{"formula": "SnMnS₄", "sg": "#10", "case": "without spin polarization", "xc": "LDA", "remark": "doubtful: it includes the strain energy of another functional's geometry", "E − EFM (FM-initialized reference) [meV per Mn atom]": 414.6}
{"formula": "Pd₈Mn", "sg": "#139", "case": "collinear AFM, moments changing sign from one (101) plane to the next", "xc": "HSE12s", "remark": "doubtful: it includes the strain energy of another functional's geometry", "E − EFM (FM-initialized reference) [meV per Mn atom]": 162.6}
{"formula": "MnHg3Se4", "sg": "P-43m", "case": "spins alternating (111) planes", "xc": "HSE", "remark": "doubtful: it includes the strain energy of another functional's geometry", "E − EFM (FM-initialized reference) [meV per Mn atom]": 7.25}
{"formula": "Al₃MnY₃SiGe", "sg": "#174", "case": "collinear AFM, moments changing sign from one (0001) plane to the next", "xc": "HISS", "remark": "doubtful: it includes the strain energy of another functional's geometry", "E − EFM (FM-initialized reference) [meV per Mn atom]": -320.4}
{"formula": "MnTaSe₅", "sg": "#11", "case": "without spin polarization", "xc": "LDA", "remark": "doubtful: it includes the strain energy of another functional's geometry", "E − EFM (FM-initialized reference) [meV per Mn atom]": -348.8}
{"formula": "SnMnS₃", "sg": "#11", "case": "collinear AFM, moments changing sign from one (010) plane to the next", "xc": "HSE", "remark": "doubtful: it includes the strain energy of another functional's geometry", "E − EFM (FM-initialized reference) [meV per Mn atom]": -13.37}
{"formula": "NbMn2Ga", "sg": "Fm-3m", "case": "spins alternating (001) planes", "xc": "HSE", "remark": "doubtful", "E − EFM (FM-initialized reference) [meV per Mn atom]": 494.7}
{"formula": "ordered MnPd₂Si₀.₅Ge₀.₅", "sg": "#38", "case": "without spin polarization", "xc": "MS-B86bl", "remark": "doubtful: it includes the strain energy of another functional's geometry", "E − EFM (FM-initialized reference) [meV per Mn atom]": 1666}
{"formula": "MnMgRb₂F₆", "sg": "#225", "case": "collinear AFM, moments changing sign from one (111) plane to the next", "xc": "r2SCAN-L", "remark": "doubtful: it includes the strain energy of another functional's geometry", "E − EFM (FM-initialized reference) [meV per Mn atom]": -3.68}
{"formula": "Au₂Ag₄Pd₃Mn₂", "sg": "#12", "case": "without spin polarization", "xc": "LDA", "remark": "doubtful: it includes the strain energy of another functional's geometry", "E − EFM (FM-initialized reference) [meV per Mn atom]": 1348}
{"formula": "MnPdPtO6", "sg": "P-31c", "case": "no spin", "xc": "r²SCAN", "remark": "doubtful: it includes the strain energy of another functional's geometry", "E − EFM (FM-initialized reference) [meV per Mn atom]": 2442}
{"formula": "BiPd₁₂Mn₂Sb", "sg": "#139", "case": "without spin polarization", "xc": "MS0", "remark": "doubtful: it includes the strain energy of another functional's geometry", "E − EFM (FM-initialized reference) [meV per Mn atom]": 2546}
{"formula": "Ga₅Mn₂Sc", "sg": "#139", "case": "without spin polarization", "xc": "r²SCAN", "remark": "doubtful: it includes the strain energy of another functional's geometry", "E − EFM (FM-initialized reference) [meV per Mn atom]": 1118}
{"formula": "AlMnLa₃S₇", "sg": "#173", "case": "collinear AFM, moments changing sign from one (0001) plane to the next", "xc": "PBEsol+SOC", "remark": "doubtful: it includes the strain energy of another functional's geometry", "E − EFM (FM-initialized reference) [meV per Mn atom]": -187.1}
{"formula": "Mn₂B₃", "sg": "#63", "case": "collinear AFM, moments changing sign from one (001) plane to the next", "xc": "HSE12s", "remark": "doubtful: it includes the strain energy of another functional's geometry", "E − EFM (FM-initialized reference) [meV per Mn atom]": 112.4}
{"formula": "Pt₂Ag₆Mn", "sg": "#71", "case": "collinear AFM, moments changing sign from one (001) plane to the next", "xc": "r²SCAN", "remark": "doubtful: it includes the strain energy of another functional's geometry", "E − EFM (FM-initialized reference) [meV per Mn atom]": -0.89}
{"formula": "SnGaMn", "sg": "#139", "case": "without spin polarization", "xc": "optB86b-vdW", "remark": "doubtful: it includes the strain energy of another functional's geometry", "E − EFM (FM-initialized reference) [meV per Mn atom]": 232.6}
{"formula": "GaHgMn₄C₂", "sg": "#187", "case": "collinear AFM, moments changing sign from one (112̄0) plane to the next", "xc": "AM05", "remark": "doubtful: it includes the strain energy of another functional's geometry", "E − EFM (FM-initialized reference) [meV per Mn atom]": 97.84}
{"formula": "Mn₂YC₂", "sg": "#139", "case": "without spin polarization", "xc": "RPA@PBEsol", "remark": "doubtful: it includes the strain energy of another functional's geometry", "E − EFM (FM-initialized reference) [meV per Mn atom]": -6.56}
{"formula": "Ag₄Pd₃Mn", "sg": "#71", "case": "without spin polarization", "xc": "MS1", "remark": "doubtful: it includes the strain energy of another functional's geometry", "E − EFM (FM-initialized reference) [meV per Mn atom]": 2956}
{"formula": "MnO₄", "sg": "#10", "case": "without spin polarization", "xc": "RPA@r2SCAN", "remark": "doubtful: it includes the strain energy of another functional's geometry", "E − EFM (FM-initialized reference) [meV per Mn atom]": 413.6}
{"formula": "Mn2Pd3Al", "sg": "P4mm", "case": "spins alternating (001) planes", "xc": "MS-PBEl", "remark": "doubtful: it includes the strain energy of another functional's geometry", "E − EFM (FM-initialized reference) [meV per Mn atom]": -10.88}
{"formula": "Ca3Mn2N4", "sg": "C2/m", "case": "spins alternating (010) planes", "xc": "SOGGA", "remark": "doubtful: it includes the strain energy of another functional's geometry", "E − EFM (FM-initialized reference) [meV per Mn atom]": -3.68}
{"formula": "Mn₃GeSn₂", "sg": "#191", "case": "without spin polarization", "xc": "LDA", "remark": "doubtful: it includes the strain energy of another functional's geometry", "E − EFM (FM-initialized reference) [meV per Mn atom]": 6.25}